Simulation summary

monoclinic hafnium zirconium oxide (HfZrO4) [Pc, no. 7], substitutional aluminum on the hafnium site, ferroelectric orthorhombic phase with alternating (001) planes of Hf and Zr, q = 0, S = 1/2, near-C1 symmetry by DD-PBE0 on HSE06 geometries (remark: a lower, rearranged state exists) => net unpaired spin on all aluminum atoms combined -0.01 electrons, net unpaired spin on all hafnium atoms combined -0.01 electrons, net unpaired spin on all oxygen atoms combined 1.03 electrons, net unpaired spin on all zirconium atoms combined -0.01 electrons
amorphous Ta2O5 with 4.7 OH/nm², reaction O-H* + SiMe2(NMe2)2 → O-SiMe2(NMe2)* + HNMe2 (SiMe2(NMe2)2 = bis(dimethylamino)dimethylsilane), simulation cell cross-section 1.27 nm² by HSE06-D3(BJ)//r²SCAN+rVV10 (remark: not checked against measurements; one patch of a glass that a learned potential made; the slab has a lower form) => reaction energy before product desorption, relative to the separated reactants -2.11 eV, ΔE_r for non-interacting reactants going to non-interacting products -1.29 eV, reaction energy from the separated reactants to the separated products, with the surface annealed -1.75 eV, energy required to desorb the gaseous product 0.82 eV
amorphous indium gallium zinc oxide with an atomic ratio of In:Ga:Zn = 1:1:4, O atom (bonded to 1 In, 1 Ga and 1 Zn; 3.24 Å from the defect) at an O vacancy holding two H (charge +2; as one H on metal and a hydroxyl; the missing O was bonded to 2 Ga and 1 Zn; nearest metals Ga at 1.8 Å, Zn at 1.9 Å, Ga at 2.0 Å, Ga at 3.2 Å and Ga at 3.4 Å) by LAK on r²SCAN geometries (remark: such values missed their lab check; a learned potential made the glass) => ¹⁷O C_Q 5.05 MHz
a-InGaZnO4 (cooled at 3 K/ps) with interstitial H, 3-site mean, nearest metal neighbours of the hydroxyl O: 1 In, 1 Ga by DFT-HSE06 (remark: a learned potential made the glass; not checked against measurements) => lowest barrier for a single proton hop to another O in the +1 charge state 0.60 eV